Calculated properties

Within PBEsol+D3(BJ), ordered Mg2Sn0.5Si0.5O4 (F-43m) is found to have an electron effective mass of 0.33 m_e.

In6Te2Se3S (Cm) was studied in PBE+D3(BJ) (remark: doubtful), where its electron effective mass equals 0.17 m_e.

ordered Sn0.25Si0.5Ge0.25O2 (C2) was studied in r2SCAN, where its electron effective mass equals 0.60 m_e.

GeWO5 (Pmma) was studied in rVV10 (remark: doubtful: the gap is so narrow that the bands may be inverted), where its electron effective mass equals 0.23 m_e.

Within LAK, ordered Cs0.5K1.5PO3F (Pmn21) is found to have an electron effective mass of 0.50 m_e.

Within PBE, Si2P2O (Cmc21) is found to have an electron effective mass of 0.47 m_e.

Within PBE+D3, ordered Mg0.4Hg0.4Zn0.2Te (Cm) is found to have an electron effective mass of 0.07 m_e.

InGaSSe (R3m) was studied in PBE+D3(BJ), where its electron effective mass equals 0.12 m_e.

Hf2TiSi3C6 (Cm) was studied in mBJ (remark: doubtful), where its electron effective mass equals 0.96 m_e.

ordered In0.4Ga0.6P0.4As0.6 (Cm) was studied in PBE+D3(BJ) (remark: doubtful: the gap is so narrow that the bands may be inverted), where its electron effective mass equals 0.03 m_e.

ordered MgCd0.5Zn0.5SO (Pm) was studied in WC, where its electron effective mass equals 0.20 m_e.

MoWS6 (P4cc) was studied in TPSS, where its electron effective mass equals 0.38 m_e.

InGaScAlO6 (Cm) was studied in PBE, where its electron effective mass equals 0.33 m_e.

HfSn2GeO8 (P2/m) was studied in PBE, where its electron effective mass equals 0.22 m_e.

ordered InTe0.5Se0.25S0.25 (Pm) was studied in PBE+D3(BJ), where its electron effective mass equals 0.08 m_e.

Within BLYP, SrCaTiSnO6 (Pmmm) is found to have an electron effective mass of 0.37 m_e.

A two-dimensional crystal of Hf2SnS6 (C2/m) (1L nanosheet) was studied in rSCAN, where its electron effective mass equals 0.47 m_e.

Within PBEsol, InGaAl4P6 (Cm) (remark: doubtful) is found to have an electron effective mass of 0.33 m_e.

Within r²SCAN+D3(BJ), SnPtS2Se2 (P2/m) is found to have an electron effective mass of 0.57 m_e.

Within PBE+D3(BJ), ScSbSe2Te (R3m) is found to have an electron effective mass of 0.55 m_e.

Within PBEsol, ordered In0.5Ga0.5Al2BP4 (Pm) is found to have an electron effective mass of 0.35 m_e.

Within r2SCAN, LaLu2YO6 (Pm) (remark: doubtful) is found to have an electron effective mass of 0.68 m_e.

Within PBE, ordered GaAl0.25In0.75O3 (R3) is found to have an electron effective mass of 0.20 m_e.

Within PBE, a two-dimensional crystal of alpha-GeSe (Pnma) (1L nanosheet) (remark: doubtful) is found to have an electron effective mass of 0.19 m_e.

A two-dimensional crystal of InTe (R3m) (3-layer) was studied in r²SCAN+D3(BJ), where its electron effective mass equals 0.31 m_e.

WMo2S6 (Cm) was studied in PBE+D3(BJ) (remark: doubtful), where its electron effective mass equals 0.60 m_e.

Within PBEsol, Pb3S2Se (C2/m) (remark: doubtful) is found to have an electron effective mass of 0.14 m_e.

Within LDA, alpha-quartz-type GaAsO4 (P3121) is found to have an electron effective mass of 0.42 m_e.

Within PBE, ordered LiAlSi0.5Ge1.5O6 (P1) is found to have an electron effective mass of 0.44 m_e.

A two-dimensional crystal of ordered MoSe0.75S0.25Te was studied in GLLB-SC, where its electron effective mass equals 0.62 m_e.

ordered Sn0.1Ge0.2Si0.7 (P1) was studied in PBE, where its electron effective mass equals 0.26 m_e.

rucklidgeite (PbBi2Te4) (R-3m) was studied in rVV10, where its electron effective mass equals 0.10 m_e.